a (001)-oriented Mn3P surface (Cmcm, No. 63) (3.4 Å thick film) was studied in HSE06 hybrid DFT (remark: not the ground state), where its D(E) averaged from about 0.2 eV below to about 0.2 eV above E_F equals 0.343 states/eV per atom, its spin polarization near E_F equals -21.32 % and its largest atomic spin magnetic moment equals 4.108 μ_B. Within rev-vdW-DF2, Hf2NbCN2 (I4mm, No. 107) is found to have a D(E) averaged from about 0.2 eV below to about 0.2 eV above E_F of 0.299 states/eV per atom. Within DFT (PBEsol), a (110) film of YScAgCu (about 10 Å thick, with La for the outermost Y) is found to have a D(E) averaged from about 0.2 eV below to about 0.2 eV above E_F of 0.938 states/eV per atom. Within HSE06 hybrid DFT, Sc2N (R-3m, No. 166) is found to have a D(E) averaged from about 0.2 eV below to about 0.2 eV above E_F of 0.575 states/eV per atom. The (100) surface of Mg2Zn2Al (P4/mbm) (13.2 Å film) was studied in N12, where its D(E) averaged from about 0.2 eV below to about 0.2 eV above E_F equals 0.434 states/eV per atom. A (100) slab of Hf4Ru3Ir (around 11 Å thick, {110} surface in the parent cubic setting, substitutional Pt on the outermost Ru sites) was studied in r2SCAN meta-GGA, where its D(E) averaged from about 0.2 eV below to about 0.2 eV above E_F equals 0.385 states/eV per atom. Within HISS, a (100)-oriented Ti2PtNi2 surface (P4/mbm, No. 127) (6.7 Å thick film) is found to have a D(E) averaged from about 0.2 eV below to about 0.2 eV above E_F of 0.315 states/eV per atom. The (101) surface of LaRhNiSnAs (P4/nmm) (11.9 Å film) was studied in r2SCAN+rVV10, where its D(E) averaged from about 0.2 eV below to about 0.2 eV above E_F equals 0.625 states/eV per atom. a (101)-oriented Ru2CuAl3 surface (P4/mmm, No. 123) (11.4 Å thick film) was studied in DFT (PBEsol), where its D(E) averaged from about 0.2 eV below to about 0.2 eV above E_F equals 0.466 states/eV per atom. a (110)-oriented Mg5Rh4Pd surface (P4/mmm, No. 123) (4.4 Å thick film) was studied in r2SCAN meta-GGA, where its D(E) averaged from about 0.2 eV below to about 0.2 eV above E_F equals 1.244 states/eV per atom. The (11-20) surface of Hf4GeC2Bi (P-6m2) (8.3 Å film) was studied in HSE06 hybrid DFT, where its D(E) averaged from about 0.2 eV below to about 0.2 eV above E_F equals 0.337 states/eV per atom. CrIr2Rh (Ama2, No. 40) was studied in DFT (PBEsol), where its D(E) averaged from about 0.2 eV below to about 0.2 eV above E_F equals 0.844 states/eV per atom, its spin polarization near E_F equals 21.01 % and its largest atomic spin magnetic moment equals 0.557 μ_B. Within r2SCAN meta-GGA, a (100)-oriented Sn2HgBi2 surface (P-1, No. 2) (13.2 Å thick film) is found to have a D(E) averaged from about 0.2 eV below to about 0.2 eV above E_F of 0.443 states/eV per atom. Sc4Ru3Ga (R-3m) was studied in DFT (PBEsol), where its D(E) averaged from about 0.2 eV below to about 0.2 eV above E_F equals 0.474 states/eV per atom, its Voigt–Reuss–Hill shear modulus equals 52.28 GPa, its E_Hill equals 139.4 GPa, its single-crystal elastic constant C11 equals 206.6 GPa, its single-crystal elastic constant C12 equals 113.7 GPa and its single-crystal elastic constant C13 equals 96.94 GPa. Within r2SCAN meta-GGA, a (001) slab of MoCoNi2 (t_film ≈ 8 Å, surface ∥ parent {0001}_hex, Ir replacing the outermost Co) is found to have a D(E) averaged from about 0.2 eV below to about 0.2 eV above E_F of 0.816 states/eV per atom. Within DFT-LDA, a (100) film of CaMgSb2 (about 9 Å thick ({100} on the underlying tetragonal axes), with Li for the outermost Mg) is found to have a D(E) averaged from about 0.2 eV below to about 0.2 eV above E_F of 0.467 states/eV per atom. Within HSE06 hybrid DFT, a (100)-oriented CoPdNi2 surface (I-4m2, No. 119) (7.1 Å thick film) (remark: doubtful: the cells may be in different spin or electronic states, so their differences needn't come from the stated change) is found to have a D(E) averaged from about 0.2 eV below to about 0.2 eV above E_F of 0.257 states/eV per atom, a spin polarization near E_F of -28.40 % and a largest atomic spin magnetic moment of 2.350 μ_B. Within HISS+SOC, a (100)-oriented BaZn2Si2 surface (I4/mmm, No. 139) (6.7 Å thick film) is found to have a D(E) averaged from about 0.2 eV below to about 0.2 eV above E_F of 0.237 states/eV per atom. Within HSE06 hybrid DFT, a (100)-oriented Ca2Ni2Zn surface (Immm, No. 71) (6.1 Å thick film) (remark: doubtful) is found to have a D(E) averaged from about 0.2 eV below to about 0.2 eV above E_F of 0.368 states/eV per atom. a (110)-oriented MoIr2Al surface (P4/mmm, No. 123) (8.0 Å thick film) was studied in DFT-LDA, where its D(E) averaged from about 0.2 eV below to about 0.2 eV above E_F equals 0.785 states/eV per atom. Within r2SCAN meta-GGA, TaW4 (I4/m, No. 87) is found to have a D(E) averaged from about 0.2 eV below to about 0.2 eV above E_F of 0.347 states/eV per atom. Within r2SCAN meta-GGA, a (100)-oriented Pt6Ni5Al surface (C2/m, No. 12) (12.9 Å thick film) is found to have a D(E) averaged from about 0.2 eV below to about 0.2 eV above E_F of 0.823 states/eV per atom, a spin polarization near E_F of -53.25 % and a largest atomic spin magnetic moment of 0.984 μ_B. The (10-10) surface of Pd2NiAu (R-3m) (6.4 Å film) was studied in DFT-LDA, where its D(E) averaged from about 0.2 eV below to about 0.2 eV above E_F equals 1.514 states/eV per atom, its spin polarization near E_F equals -64.62 % and its largest atomic spin magnetic moment equals 0.917 μ_B. Within rev-vdW-DF2, a (110)-oriented PtPS surface (P2_13, No. 198) (8.2 Å thick film) is found to have a D(E) averaged from about 0.2 eV below to about 0.2 eV above E_F of 0.324 states/eV per atom.